{"compound": "Ti7Mn8Sn5", "space_group": "I-4m2", "method": "r2SCAN meta-GGA", "shear elastic modulus [GPa]": 45, "Young's modulus E [GPa]": 117}
{"compound": "K2PdH4", "space_group": "I4/mmm", "method": "r2SCAN meta-GGA", "shear elastic modulus [GPa]": 8, "Young's modulus E [GPa]": 22}